First-principles data

Ta₂Pd (I4/mcm); r2SCAN; theoretical density: 14.99 g cm⁻³; ⟨dNN⟩: 2.669 angstrom; cell length a: 6.390 angstrom; cell length c: 5.081 angstrom; minimum distance from Pd to any other atom: 2.540 angstrom
ZrCuNi₃Ga (R3m); HSE06; formation energy per atom: -0.33 eV atom⁻¹
ordered CaSe₀.₈Te₀.₂ (I4/m); M06; calculated direct band gap: 4.201 eV
CdZn₃SeTe₃ (Amm2); LDA (remark: without LO-TO splitting); highest optical phonon frequency at Γ: 207 cm^-1